crystal  symmetry  system  theory  remark  density of states within about 0.4 eV of the Fermi level [states/eV per atom]  spin polarisation near the Fermi level [%]  net spin moment of the cell [μB]  largest spin moment on one atom [μB]
trigonal IrO₆RuSr  P312  neutral hydrogen in an interstitial position (Hᵢ), simulation box of 27 atoms  DFT-PBEsol  doubtful: the moment doesn't fit the electron count, so bands are partly filled on this k-mesh  0.584  7.77  3.042  0.696